DFT results

crystal  symmetry  system  theory  remark  result
rhombohedral intermetallic Mn3Fe4  R3  -  HISS  -  DOS near EF (about ±0.4 eV) 0.299 states/eV per atom; spin polarization around the Fermi energy -21.06 %; largest local spin magnetic moment μ_spin 4.228 Bohr magnetons
trigonal intermetallic Co5Ag3  P3m1  -  PET-OMat-S (machine-learned potential)  -  E_f 0.28 eV atom⁻¹
(1 1 0)-oriented tetragonal intermetallic CaLa4Zn5 surface  P4/mmm  t_film = 5.2 Å  vdW-DF2  doubtful: it includes the strain energy of another functional's geometry  surface energy per unit area 0.71 J m-2
KH3Cu2P2O8F2  C2/m  neutral O vacancy (site 2 of 3), 36-atom cell  MS-PBEl  -  calculated widest gap in the density of states around EF 2.664 eV; calculated E_gap (HOMO-LUMO) 0.954 eV
trigonal cesium yttrium manganese bromide (CsYMnBr6)  P312  (11-20) surface plane, t_film = 3.5 Å  GGA-PBEsol  -  largest local spin magnetic moment μ_spin 4.260 Bohr magnetons
orthorhombic titanium palladium silicide (TiPdSi)  Pnma  (1 1 0) surface plane, t_film = 4.8 Å  HSE  doubtful: it includes the strain energy of another functional's geometry  surface energy per unit area 2.13 J m-2
SbInO3  R3c  -  HSE  doubtful  V/N 15.9 A^3/atom
tetragonal intermetallic Ta4Mo5  I4/mmm  Hf replacing Ta, 1/12 substitution  r²SCAN  -  ΔE_sub 0.53 eV
triclinic NbSe2IBr  P-1  two-dimensional crystal, 4L  rVV10  -  energy of cleavage 0.34 J m-2
trigonal ordered BaCd0.5Zn0.5OS  P3m1  neutral S vacancy (next to 3 Zn), simulation box of 32 atoms  HSE  -  average outward displacement of the defect's nearest neighbors -0.171 Å; maximum host-atom displacement 1.172 Å
Co5Pt7  Cm  neutral H interstitial, 36-atom cell  HSE  doubtful: the cells may be in different spin or electronic states, so their differences needn't come from the stated change  DOS near EF (about ±0.4 eV) 0.332 states/eV per atom; spin polarization around the Fermi energy -14.82 %; total spin magnetic moment of the cell 38.89 Bohr magnetons; largest local spin magnetic moment μ_spin 2.405 Bohr magnetons
rhombohedral HfGe3Si2N8  R3m  neutral Ge vacancy, simulation box of 28 atoms  HSE  -  calculated widest gap in the density of states around EF 2.513 eV; calculated E_gap (HOMO-LUMO) 2.513 eV
(10-10)-oriented hexagonal Al3As2Sb surface  P6_3mc  t_film = 7.1 Å  HSE  -  mean nearest-neighbour distance 2.458 Å; slab thickness between the outermost nuclei 5.492 Å; minimum interatomic distance 2.361 Å
tetragonal intermetallic MgPd2Cu  P4/mmm  -  optB88-vdW  -  DOS near EF (about ±0.4 eV) 0.261 states/eV per atom
Ir5CuAl4  P4/mmm  (110) surface, 8.4 Å film  r²SCAN  -  DOS near EF (about ±0.2 eV) 0.573 states/eV per atom
rhombohedral titanium tungsten carbide (Ti4W4C5)  R3m  vanadium replacing Ti (3-fold site), 1/8 substitution  r²SCAN  -  cell length a 6.020 Å; lattice constant c 14.68 Å; average distance from the dopant site to its 3 nearest neighbors 2.035 Å; relative change in mean atomic volume -0.715 %
Hf4PtAu7Al4  F-43m  far pair  r2SCAN-L  doubtful: it includes the strain energy of another functional's geometry  pair interaction energy E_int (negative values indicate attraction) 0.273 eV
monoclinic ordered Zr0.5Ti0.5SnS4  P2/m  Sb replacing S (next to 2 Sn and 1 Zr), 1/16 substitution  r2SCAN+D3(BJ)  -  ΔE_sub 1.89 eV
(11-20)-oriented rhombohedral ordered LaTe0.75S0.25 surface  R-3m  t_film = 4.4 Å  r2SCAN+rVV10  doubtful: it includes the strain energy of another functional's geometry  surface energy per unit area 0.93 J m-2
(0 0 1)-oriented monoclinic CuBa2P2O8 surface  C2/m  t_film = 13.2 Å  HISS  not the ground state  largest local spin magnetic moment μ_spin 0.798 Bohr magnetons
tetragonal calcium ruthenium platinum silicide (Ca2RuPt3Si4)  P-4m2  neutral Ru on the Pt site (5-fold site), 30-atom cell, chemical potentials of the pure elements  r²SCAN  -  formation energy E_f 1.28 eV
Ti6In2N  P-3m1  -  LDA  doubtful: it includes the strain energy of another functional's geometry  E_f -0.72 eV atom⁻¹
tetragonal intermetallic IrCu8  I4/mmm  -  HSE  -  calculated electronic band gap 0.00 eV
monoclinic hafnium chromium nitride (Hf5CrN6)  P2/m  neutral Hf vacancy (site 1 of 3), simulation box of 24 atoms  GGA-PBEsol  -  average outward displacement of the defect's nearest neighbors 0.070 Å; maximum host-atom displacement 0.133 Å